Simulation summary

formula, space group, system, theory, remark, N↑ − N↓ summed over all Hf atoms [electrons], N↑ − N↓ summed over all O atoms [electrons], N↑ − N↓ summed over all W atoms [electrons]
monoclinic HfO2, P21/c, "W on Hf's site next to a vacancy of Hf, charge -1, spin 1/2, about C1 symmetry", r2SCAN on HSE06 geometries, this charge is never the stable one, -0.03, 1.02, 0.00